- h-boron nitride (No. 194), barium-for-boron substitution: HSE06 (remark: not checked against measurements) no-phonon line energy for electron trapping by the defect in charge state 0 3.42 eV, reorganisation energy λ for electron capture by a centre of charge 0 0.63 eV, average phonon energy for electron capture in charge state 0 111 meV, configuration-coordinate crossing-point barrier for electron capture by the 0 charge state 3.08 eV, luminescence peak if a centre of charge 0 captures an electron radiatively 2.79 eV, full width at half maximum of the emission band at 300 K for electron capture at charge 0 0.63 eV
- 2H-WSe2 (P63/mmc), Zr on W's site: DD-RSH-CAM no-phonon line energy for electron trapping by the defect in charge state -1 0.76 eV, reorganisation energy λ for electron capture by a centre of charge -1 0.02 eV, luminescence peak if a centre of charge -1 captures an electron radiatively 0.74 eV, full width at half maximum of the emission band at 300 K for electron capture at charge -1 0.08 eV
- ScAl7N8 (Cm), interstitial Ti, an ordered alloy: r2SCAN with HSE06 band edges (remark: a lower state may be missing; an unsure finite-size correction) no-phonon line energy for electron trapping by the defect in charge state +3 2.92 eV, reorganisation energy λ for electron capture by a centre of charge +3 0.69 eV, average phonon energy for electron capture in charge state +3 79 meV, lower bound on the Huang–Rhys factor S for electron capture in charge state +3 8.7, configuration-coordinate crossing-point barrier for electron capture by the +3 charge state 1.80 eV, full width at half maximum of the emission band at 300 K for electron capture at charge +3 0.58 eV
- InAl7N8 (Cm), Zn on Al's site, an ordered alloy, on the 4b site with 4 N neighbours at a mean 1.90 Å: DD-RSH-CAM (remark: a lower state may be missing; this method missed its lab check on levels) no-phonon line energy for electron trapping by the defect in charge state 0 3.83 eV, reorganisation energy λ for electron capture by a centre of charge 0 0.70 eV, average phonon energy for electron capture in charge state 0 65 meV, lower bound on the Huang–Rhys factor S for electron capture in charge state 0 10.8, configuration-coordinate crossing-point barrier for electron capture by the 0 charge state 3.46 eV, luminescence peak if a centre of charge 0 captures an electron radiatively 3.12 eV
- rhombohedral yttrium oxyfluoride, tin-for-yttrium substitution: r2SCAN with HSE06 band edges (remark: this method missed its lab check on levels) no-phonon line energy for hole trapping by the defect in charge state -1 3.56 eV, relaxation energy E_rel (hole capture, initial charge -1) 1.40 eV, mean phonon energy Eph for capture of a hole by the -1 charge state 51 meV, lower bound on the electron–phonon coupling strength (Huang–Rhys S) for hole capture at defect charge -1 27.4, classical nonradiative hole-trapping barrier (defect charge -1 before capture) 0.83 eV, luminescence band width at 300 K for capture of a hole by the defect with charge -1 0.73 eV
- β-Ga2O3 (C2/m), Se on O's site, on the 4i site with 3 Ga neighbours at a mean 1.91 Å: r2SCAN with HSE06 band edges no-phonon line energy for electron trapping by the defect in charge state +2 2.49 eV, reorganisation energy λ for electron capture by a centre of charge +2 2.28 eV, average phonon energy for electron capture in charge state +2 39 meV, lower bound on the Huang–Rhys factor S for electron capture in charge state +2 58.8, configuration-coordinate crossing-point barrier for electron capture by the +2 charge state 0.01 eV
- baddeleyite-type hafnia, ruthenium-for-hafnium substitution: HSE06 no-phonon line energy for electron trapping by the defect in charge state 0 2.96 eV, reorganisation energy λ for electron capture by a centre of charge 0 0.86 eV, average phonon energy for electron capture in charge state 0 77 meV, lower bound on the Huang–Rhys factor S for electron capture in charge state 0 11.2, configuration-coordinate crossing-point barrier for electron capture by the 0 charge state 1.28 eV, luminescence peak if a centre of charge 0 captures an electron radiatively 2.10 eV
- ferroelectric LN, fluorine-for-oxygen substitution: r2SCAN with HSE06 band edges + a polaron self-interaction correction (remark: this method missed its lab check on levels) no-phonon line energy for hole trapping by the defect in charge state 0 4.33 eV, relaxation energy E_rel (hole capture, initial charge 0) 0.64 eV, mean phonon energy Eph for capture of a hole by the 0 charge state 81 meV, lower bound on the electron–phonon coupling strength (Huang–Rhys S) for hole capture at defect charge 0 8.0, classical nonradiative hole-trapping barrier (defect charge 0 before capture) 5.29 eV, luminescence band width at 300 K for capture of a hole by the defect with charge 0 0.56 eV